Simulation summary

LiCrGe2O6 (C2/c), (001) surface, film 10.2 angstroms in thickness | HSE12 | largest spin moment on one atom 2.549 μB
ErAgW2O8 (C2/m) | PBEsol | largest spin moment on one atom 2.887 μB
KNaEuNbO5 (P4/nmm) | PBEsol | largest spin moment on one atom 6.087 μB
Fe3N2 (Pnma), (001) surface, 11.0 Å film | HISS | largest spin moment on one atom 3.443 μB
CrSCl (P3m1), sheet, 1 layer | HISS | largest spin moment on one atom 3.047 μB
Cs4RuO4, slab model of the (010) surface, thickness: approx. 13 Å, indexing: ordered cell, substitution: S for outermost O | AM05 (remark: doubtful: the cells may differ in a second way, such as a distortion that only some of them made, so their differences needn't come from the stated change) | largest spin moment on one atom 1.419 μB
MgV4S8 (F-43m), (001) surface, 4.9 Å film | r2SCAN | largest spin moment on one atom 1.457 μB
CrTi2NbN4 (R3m), neutral N monovacancy (next to 6 Ti), 32-atom simulation cell | HSE06 | largest spin moment on one atom 2.575 μB